Computed values

* P5 Rh6 Sr2 [I4/mmm, tetragonal]: DFT-r2SCAN (remark: metallic, and in good metals electrons carry most of the heat) electronic thermal conductivity by Wiedemann Franz at 300 K 22 W/(m K), bulk over shear modulus 2.13, longitudinal sound speed 5.04 km/s, transverse sound speed 2.71 km/s, mean sound speed 3.02 km/s, Debye temperature 347 K, minimum lattice thermal conductivity 0.87 W/(m K)
* Ca6In5Sn [Cmmm]: DFT-r2SCAN interband ε2 (0.5 eV) 39, interband ε2 (0.75 eV) 25, interband ε2 (1 eV) 22, interband ε2 (1.25 eV) 23, interband ε2 (1.5 eV) 20, interband ε2 (2 eV) 10
* Fe2 In1 Ta1 [Fm-3m, cubic]: DFT-r2SCAN log moment slope with log volume 1.39, hydrostatic bulk modulus 151 GPa
* Bi2 Ni1 O8 Te1 [Cmmm, orthorhombic]: r2SCAN+U shear modulus 60.3 GPa, Young's modulus 160 GPa, Poisson ratio 0.32, density 7.67 g/cm³, hydrostatic bulk modulus 150 GPa, universal anisotropy index 2.3
* LiCo(PO4)F [P-1]: r2SCAN+U distance to the next valence band of its spin 0.02 eV
* Al6 Nb1 W1 [P4/mmm, tetragonal]: DFT-r2SCAN volume 15.3 Å³/atom
* C15H12N2O2 [Cc, monoclinic]: r2SCAN+rVV10 energy above hull 265 meV/atom, cohesive energy 5.19 eV/atom, density 1.39 g/cm³
* CaSn(AsO4)2 [C2/m]: DFT-r2SCAN energy above hull 36 meV/atom, cohesive energy 4.70 eV/atom, density 4.46 g/cm³, formation energy with spin-orbit coupling -1.879 eV/atom